{"formula": "half-Heusler YNiBi", "sg": "No. 216", "xc": "r2SCAN", "energy of the ZrBeSi-type phase relative to this phase [meV atom⁻¹]": 176}